Formula  Space group  Case  Theory  Conduction band minimum below the vacuum level [eV]
AlBN2  R3m  (11-20) surface, 4.3 Å film  DFT-PBE  3.7